{"formula": "TlBI4", "sg": "I-4, no. 82", "xc": "r2SCAN meta-GGA", "density [g/cm³]": 5.16, "energy above competing phases [meV/atom]": 14, "cohesive energy [eV/atom]": 2.52}